DFT results

Formula, Case, Method, Remark, Result
amorphous In-Zn oxide (In:Zn = 2:1), "Zn atom (bonded to 5 O; 3.85 Å from the defect) at interstitial H (charge +1; as a hydroxyl; nearest metals Zn at 2.4 Å, In at 2.6 Å, In at 2.8 Å, In at 2.8 Å and In at 3.4 Å)", LAK on r²SCAN geometries, such values missed their lab check; a learned potential made the glass; includes a lasting rearrangement of the glass, ⁶⁷Zn quadrupole coupling C_Q (eQV_zz/h) -15.8 MHz
amorphous In-Zn oxide (In:Zn = 1:5), "Zn atom (bonded to 4 O; to 5 O without the defect; 3.67 Å from the defect) at interstitial H (charge -1; as H on metal; nearest metals Zn at 1.6 Å, Zn at 1.6 Å, Zn at 2.6 Å, Zn at 2.7 Å and Zn at 2.9 Å)", LAK on r²SCAN geometries, such values missed their lab check; a learned potential made the glass; the structure isn't a minimum in HSE06; usually not the lowest form at this charge; includes a lasting rearrangement of the glass, ⁶⁷Zn quadrupole coupling C_Q (eQV_zz/h) -7.3 MHz
amorphous oxide with a metal composition of In:Ga:Zn = 4:2:3, "Zn atom (bonded to 3 O; to 4 O without the defect; 1.83 Å from the defect) at an O vacancy (charge 0; the missing O was bonded to 2 In and 2 Zn; nearest metals Zn at 1.8 Å, In at 1.9 Å, Zn at 2.1 Å, In at 2.4 Å and Ga at 3.4 Å)", HSE06 on r²SCAN geometries, such values missed their lab check; a learned potential made the glass, ⁶⁷Zn quadrupole coupling C_Q (eQV_zz/h) -14.3 MHz
amorphous InZnO_x (In/Zn = 1/3), "Zn atom (bonded to 4 O; 2.99 Å from the defect) at two interstitial H from a split H2 (charge 0; as one H on metal and a hydroxyl; the metals nearest to either H are Zn at 1.6 Å, Zn at 2.3 Å, Zn at 2.4 Å, Zn at 2.4 Å and Zn at 2.6 Å)", HSE06 on r²SCAN geometries, such values missed their lab check; a learned potential made the glass, ⁶⁷Zn quadrupole coupling C_Q (eQV_zz/h) -16.6 MHz
reduced-density amorphous InGaZnO4 (ρ = 4.75 g cm⁻³), "Zn atom (bonded to 4 O; 3.20 Å from the defect) at two interstitial H from a split H2 (charge 0; as one H on metal and a hydroxyl; the metals nearest to either H are Zn at 1.9 Å, In at 1.9 Å, Ga at 2.4 Å, In at 2.5 Å and Zn at 3.2 Å)", HSE06 on r²SCAN geometries, such values missed their lab check; a learned potential made the glass, ⁶⁷Zn quadrupole coupling C_Q (eQV_zz/h) 34.8 MHz
amorphous oxide with a metal composition of In:Ga:Zn = 1:3:6, "Zn atom (bonded to 4 O; to 5 O without the defect; 2.85 Å from the defect) at an O vacancy (charge +2; the missing O was bonded to 1 Ga and 3 Zn; nearest metals Zn at 1.7 Å, Ga at 2.3 Å, Ga at 2.6 Å, Zn at 2.8 Å and Zn at 2.8 Å)", DFT-r2SCAN, "such values missed their lab check; a learned potential made the glass; includes a lasting rearrangement of the glass; the sign means little, as η is near 1", ⁶⁷Zn quadrupole coupling C_Q (eQV_zz/h) -20.6 MHz; ηQ 0.90
amorphous GaZnO_x (Ga/Zn = 1/2), "Zn atom (bonded to 4 O at 1.94 to 2.02 Å) (the higher in coupling of 2 such), pristine, quenched model 7", LAK on r²SCAN geometries, such values missed their lab check; a learned potential made the glass, ⁶⁷Zn quadrupole coupling C_Q (eQV_zz/h) 26.1 MHz
amorphous In-Zn oxide (In:Zn = 1:2), "Zn atom (bonded to 3 O and 1 H; to 4 O without the defect; 1.76 Å from the defect) at an O vacancy with two H 4.3 Å away (charge 0; as two H on metals; the missing O was bonded to 4 In; the metals nearest to the vacant site are In at 2.2 Å, In at 2.7 Å, In at 2.7 Å, In at 2.9 Å and Zn at 3.0 Å)", HSE06 on r²SCAN geometries, such values missed their lab check; a learned potential made the glass; includes a lasting rearrangement of the glass, ⁶⁷Zn quadrupole coupling C_Q (eQV_zz/h) -24.5 MHz